First-principles data

- 1T-HfS2 (P-3m1, no. 164), Hf-site Cd: DD-RSH-CAM nearest-neighbour Cd–S distance, charge state 0 2.48 Å, displacement of Cd from the lattice site in charge state 0 0.56 Å, nearest-neighbour Cd–S distance, charge state -1 2.64 Å, displacement of Cd from the lattice site in charge state -1 0.01 Å